Simulation summary

r²SCAN predicts that Zn at the Σ9 symmetric tilt grain boundary with [1$\bar{1}$0] tilt axis and (114) habit plane in fcc Cu (1 solute atom per 1.08 nm²) (remark: not checked against measurements) has a FS segregation energy with the solute in its most stable site on either fracture surface, substitutional site in bulk Cu as zero (negative = bound) of -0.30 eV.
r²SCAN gives Pd at the coincidence interface of Cu(111) with N-terminated wurtzite AlN(000-1) (one solute atom per 0.72 nm², matched at 13:9 surface cells, rotated by 13.9°, AlN strained by -2.2% and -2.2%) (remark: not checked against measurements; an idealized interface, with no sites tried inside the AlN; the cell's two interfaces act on each other across the thin layer; the fracture surfaces are metastable; the conductor would break within itself first; includes a transfer of charge that parted faces wouldn't have) a surface segregation energy E$_{seg}$^surf relative to substitution in bulk Cu, solute on the AlN fracture surface (negative if bound) of 0.39 eV.